Calculated properties

crystal  space group  theory  incompressibility [GPa]
K2PbZrTe4  P2/m  SevenNet-0 (machine-learned potential)  21
PdSi₂  I4/mcm  HSE06  149